Computed values

crystal, space group, case, functional, result
triclinic B₄Ni₃O₁₀Zn, #1, -, "r2SCAN+U, with HSE06's ε∞", "maximum electromechanical coupling coefficient k_t² 1.3 %; highest longitudinal piezoelectric g constant 62.6 mV m/N; (e31,f²/ε)_max 6.0 GPa; highest piezoelectric coupling k² for thickness-shear vibration 4.7 %"
orthorhombic Ge₄Sc₅, #62, (101)-oriented surface, DFT-PBEsol, work function φ 4.0 eV
rhombohedral HfTe₂Tl, #166, -, "r2SCAN+rVV10, from the Fermi surface", average plasma frequency 3.42 eV
monoclinic Ca₂Ge₃O₈, #12, -, DFT (r2SCAN), "r2SCAN-BTE κl ∥ a at 300 K 7.41 W/(m K); BTE-calculated b-direction phonon thermal conductivity κph at 300 K in r2SCAN 6.07 W/(m K); c-axis phonon thermal conductivity κph at T = 300 K (Boltzmann transport equation, r²SCAN meta-GGA) 10.00 W/(m K); r2SCAN BTE mean free path Λ50 at 50% thermal conductivity accumulation at 300 K 43.2 nm; r2SCAN-BTE orientationally averaged lattice thermal conductivity at 300 K in the isotopically pure limit 7.67 W/(m K); r2SCAN BTE 4ph share of heat-carrying phonon scattering at T = 300 K 6.2 %"